[HSE06 hybrid DFT] an N vacancy near the interface of Si3N4 on Si(001), 2.3 Å into the amorphous Si3N4 from interface 2, at a site bonded to 3 Si (remark: one site in one model; the carrier is trapped on other atoms nearby; its rebonding leaves an atom further out short of a bond; this method missed its lab check): isotropic part of the 29Si hyperfine tensor at the atom with the largest spin, charge state 0 = -464.1 MHz
[HSE06 hybrid DFT] (V_N + H) near the interface of polar-oriented GaN with overlying Si3N4, amorphous Si3N4 on GaN(000-1) (N face), interface no. 2, 1.4 Å from the interface into the Si3N4 (remark: one site in one model; the passivant doesn't stay bonded at the defect; this method missed its lab check): isotropic part of the 29Si hyperfine tensor at the atom with the largest spin, charge state +1 = -559.1 MHz
[HSE06 hybrid DFT] O vacancy near the interface of a ZrO2 and SiO2 bilayer on Si(001), ZrO2 outermost, 1.7 Å into a-SiO2 from interface 3, where SiO2 meets ZrO2 (second interface), site with 2 bonds to Si (remark: one site in one model; this method missed its lab check): isotropic part of the 29Si hyperfine tensor at the atom with the largest spin, charge state +1 = -1108.7 MHz
[HSE06 hybrid DFT] near-interface V_O for SiO2 on polar 4H-SiC faces, model 3, depth 1.1 Å in a-SiO2 from interface 1, on Si-face 4H-SiC (0001), site with 2 Si bonds (remark: one site in one model; this method missed its lab check): isotropic part of the 29Si hyperfine tensor at the atom with the largest spin, charge state -1 = -947.4 MHz
[HSE06 hybrid DFT] O vacancy with added H and Cl near the interface of SiO2 on Si(001) (model 2), 0.8 Å deep in Si, measured from interface 1 (remark: one site in one model; this method missed its lab check): isotropic part of the 29Si hyperfine tensor at the atom with the largest spin, charge state +1 = -110.1 MHz
[HSE06 hybrid DFT] a regular Si-Si bond with added F near the interface of Si4O5N2 on Si(001), 0.1 Å into the amorphous Si4O5N2 from interface 2 (remark: one site in one model; its depth differs with its charge; this method missed its lab check): isotropic part of the 29Si hyperfine tensor at the atom with the largest spin, charge state 0 = -358.0 MHz
[HSE06 hybrid DFT] N dangling bond backed by two Si in which O replaces the N, close to the interface of Si3N4 and the polar faces of Al0.25Ga0.75N, amorphous Si3N4 on Al0.25Ga0.75N(000-1) (N face), interface no. 2, 1.8 Å from the interface into the Si3N4 (remark: one site in one model; this method missed its lab check): isotropic part of the 29Si hyperfine tensor at the atom with the largest spin, charge state -1 = -986.0 MHz
[HSE06 hybrid DFT] Si vacancy with added H near the interface of SiO2 on Si0.75Ge0.25(001) strained to Si, distance from interface 1 into the Si0.75Ge0.25: 0.9 Å (remark: one site in one model; the passivant doesn't stay bonded at the defect; the defect moves or rebonds away from this site; this method missed its lab check): isotropic part of the 29Si hyperfine tensor at the atom with the largest spin, charge state 0 = -268.5 MHz
[HSE06 hybrid DFT] near-interface Si_C defect in Al2O3/4H-SiC(0001), interface 2: Al2O3 on the (000-1) C-polar face of 4H-SiC, site 5.8 Å into the 4H-SiC, 4 Si neighbours (remark: one site in one model; this method missed its lab check): isotropic part of the 29Si hyperfine tensor at the atom with the largest spin, charge state +1 = -3.3 MHz
[HSE06 hybrid DFT] near-interfacial V_Si center in a HfO2-on-Si(001) stack, 1.6 Å into the Si from interface 2, the lower (001) face of Si against HfO2, at a site bonded to 4 Si (remark: one site in one model; the defect moves or rebonds away from this site; this method missed its lab check): isotropic part of the 29Si hyperfine tensor at the atom with the largest spin, charge state +1 = -228.5 MHz
[HSE06 hybrid DFT] O-vacancy defect near the interface of an amorphous Al2O3 film on amorphous SiO2, 4.7 Å deep in the a-SiO2 layer measured from interface 1, bonded to 2 Si (remark: one site in one model; the carrier is trapped on other atoms nearby; its rebonding leaves an atom further out short of a bond; this method missed its lab check): isotropic part of the 29Si hyperfine tensor at the atom with the largest spin, charge state +1 = -1181.0 MHz
[HSE06 hybrid DFT] ordinary Si-Si bond with 2 additional hydrogen atoms close to the interface between SiO2 and Si0.5Ge0.5(001) coherently strained to Si, distance from interface 1 into the Si0.5Ge0.5: 1.6 Å (remark: one site in one model; the passivant doesn't stay bonded at the defect; the defect moves or rebonds away from this site; its rebonding leaves an atom further out short of a bond; its depth differs with its charge; this method missed its lab check): isotropic part of the 29Si hyperfine tensor at the atom with the largest spin, charge state +1 = -232.1 MHz
[HSE06 hybrid DFT] a Ga dangling bond (backed by three N) with Si in place of the Ga near the interface of HfO2 on GaN(0001), 0.7 Å into the GaN from interface 1, the Ga face, (0001), of GaN against HfO2 (remark: one site in one model; this method missed its lab check): isotropic part of the 29Si hyperfine tensor at the atom with the largest spin, charge state +1 = -801.8 MHz
[HSE06 hybrid DFT] O-vacancy defect near the interface of an amorphous La2O3 film on amorphous SiO2, 3.3 Å deep in the a-SiO2 layer measured from interface 2, bonded to 2 Si (remark: one site in one model; this method missed its lab check): isotropic part of the 29Si hyperfine tensor at the atom with the largest spin, charge state +1 = -1190.3 MHz